DFT results

a mean-field microkinetic model on r²SCAN+rVV10//rev-vdW-DF2 (worse than guessing on published processes) gives IrSi thermal ALD (IrCl3 → SiCl4 → H2 pulse sequence) on IrSi(011) (Si-terminated, b < a < c) (doses: 10 Pa for 2 s then 100 Pa for 10 s then 100 Pa for 10 s, with 5 s purges) (remark: this model missed its lab check; growth from the precursor alone may be false; some by-products' volatility is assumed; saturation is unsure, as dense layers rebuild the surface; unlimited, CVD-like growth from an endless supply of gas, off the film's composition) a net Ir gain per ALD cycle at a substrate temperature of 300 °C of 37 atoms/nm², a net Si gain per ALD cycle at a substrate temperature of 300 °C of 0.00 atoms/nm², a net Ir gain per ALD cycle at a substrate temperature of 400 °C of 1300 atoms/nm² and a net Si gain per ALD cycle at a substrate temperature of 400 °C of 0.00 atoms/nm².